Simulation summary

cubic HfCu (110) surface in Pm-3m, cubic, d_slab = 11.3 Å by GGA-PBEsol -> surface energy 1.9 J/m^2
rhombohedral ordered In₁.₅Al₀.₅O₃ in R3, rhombohedral, W-for-In substitution (W_In) (site 1 of 3), substitution level 1/12 by DFT-LDA (remark: doubtful: the moment doesn't fit the electron count, so bands are partly filled on this k-mesh) -> net spin magnetization integrated over the cell 2.463 Bohr magnetons, largest local spin magnetic moment μ_spin 1.599 Bohr magnetons
scheelite-type YAsO₄ (001) surface, d_slab = 5.6 Å by HSE06@PBE -> conduction band minimum below the vacuum level 2.9 eV
tetragonal perovskite SrRuO₃ in I4/mcm, tetragonal by DFT-LDA -> calculated energy band gap 0.0 eV; vs experimental value: SrRuO3 (Pnma): band gap 0 eV (a metal, no gap)
tetragonal ordered PbMo₀.₅W₀.₅O₄ in I-4, tetragonal by GGA-PBEsol -> ρ 7.710 g/cm3, mean nearest-neighbour distance 1.923 angstrom, a 5.447 angstrom, c lattice constant 11.94 angstrom, average distance between W and its 4 nearest neighbours 1.800 angstrom, average distance between Mo and its 4 nearest neighbours 1.781 angstrom; vs experimental value: PbMo0.5W0.5O4 (alloy, tungstenian wulfenite (chillagite), I41/a): density 7.5 g/cm³ (single crystal, natural mineral, specific gravity, W:Mo about 1:1)
trigonal In₂NP (11-20) surface in P3m1, trigonal, d_slab = 5.8 Å by GGA-PBE -> conduction band minimum below the vacuum level 4.6 eV
trigonal Nb₂CN (11-20) surface in P3m1, trigonal, d_slab = 8.2 Å by GGA-PBE -> electronic density of states near the Fermi level (within about 0.2 eV) 0.565 states/eV per atom
4H-Ge (0001) surface, H-capped slab of thickness 13.4 Å by r²SCAN -> conduction band minimum below the vacuum level 3.9 eV
orthorhombic TiSi₂ (010) surface in Immm, orthorhombic, d_slab = 15.4 Å by RPBE -> electronic DOS g(EF) 0.573 states/eV per atom
hexagonal Gd₂O₃ (0001) surface, d_slab = 6.0 Å by GGA-PBE -> conduction band minimum below the vacuum level 3.0 eV; vs experimental value: Gd2O3 (Ia-3): electron affinity 2.5 eV
CuPt-ordered In₀.₅Ga₀.₅Sb (11-20) surface in R3m, rhombohedral, d_slab = 4.5 Å by GGA-PBEsol -> conduction band minimum below the vacuum level 3.8 eV
monoclinic B₄P₃N in Cm, monoclinic by DFT-LDA -> calculated energy band gap 0.4 eV